DFT results

crystal	space group	system	theory	remark	substitution energy E_sub [eV]
luzonite (Cu3AsS4)	-	Cu-site Te (site 1 of 2), 1 in 12	PET-OMat-S (machine-learned potential)	-	1.97
Cu1 Pt6 Sb1	P4/mmm	Pt-site Zn (next to 4 Cu and 8 Pt), 1 in 24	SevenNet-l3i5 (machine-learned potential)	-	-1.13
As4 Rh6 Sr1	P-6m2	As-site Si (9-fold site), 1 in 12	r2SCAN+SOC	doubtful: it includes the strain energy of another functional's geometry	-1.21
Ag2 Al7 Mg3	R-3m	Al-site Si (7-fold site), 1 in 28	r2SCAN+SOC	doubtful: it includes the strain energy of another functional's geometry	0.25
Li1 O6 Sc1 Ti2	Pmc2_1	Li-site Pb, 1 in 4	PET-OMat-S (machine-learned potential)	-	3.54
molybdenum mononitride	P6_3/mmc	Mo-site As (site 1 of 2), 1 in 16	DFT-r2SCAN	-	3.57
C1 Ge4 Si5	P1	Ge-site As (site 4 of 4), 1 in 12	DFT-HSE06	-	0.54
Ag1 Au3 La4	Pm	Ag-site Zn, 1 in 4	MACE-MPA-0 (machine-learned potential)	-	0.02